Formula; Symmetry; Theory; Result
Zr5Sb3O; P63/mcm; the Boltzmann equation for a metal (on r2SCAN's electron-phonon coupling, with PBEsol's spin-orbit correction); "conduction-electron mean free path at room temperature calculated with r2SCAN plus any correction for spin-orbit interaction 3.0 nm; resistivity due to electron-phonon scattering at room temperature 116.39 uOhm cm; line resistivity at 8 nm linewidth and 300 K (square cross-section, r2SCAN with any spin-orbit coupling correction) 71.3 uOhm cm; Drude relaxation time at room temperature (r2SCAN, with any spin-orbit correction) 8.3 fs; maximum-to-minimum directional resistivity ratio from r2SCAN with any spin-orbit coupling correction 3.39; electrical resistivity due to phonon scattering at room temperature in the direction of highest conductivity (r²SCAN plus any spin-orbit coupling correction) 61.69 uOhm cm"
CaNiSiN; P4/nmm; phonons alone in r2SCAN, at 300 K; "conduction-electron mean free path at room temperature calculated with r2SCAN plus any correction for spin-orbit interaction 9.5 nm; resistivity due to electron-phonon scattering at room temperature 27.34 uOhm cm"
Hf2Ta2C3; C2/m; the Boltzmann equation for a metal (on r2SCAN's electron-phonon coupling, with PBEsol's spin-orbit correction); "conduction-electron mean free path at room temperature calculated with r2SCAN plus any correction for spin-orbit interaction 8.3 nm; resistivity due to electron-phonon scattering at room temperature 23.26 uOhm cm; line resistivity at 8 nm linewidth and 300 K (square cross-section, r2SCAN with any spin-orbit coupling correction) 31.7 uOhm cm; Drude relaxation time at room temperature (r2SCAN, with any spin-orbit correction) 14.5 fs; maximum-to-minimum directional resistivity ratio from r2SCAN with any spin-orbit coupling correction 2.01; electrical resistivity due to phonon scattering at room temperature in the direction of highest conductivity (r²SCAN plus any spin-orbit coupling correction) 16.18 uOhm cm"
Rh6Zn5Ga; Cmmm; phonons alone in r2SCAN, at 300 K; "conduction-electron mean free path at room temperature calculated with r2SCAN plus any correction for spin-orbit interaction 21.8 nm; phonon-limited electrical resistivity at room temperature (r2SCAN, including any spin-orbit correction) 4.22 uOhm cm"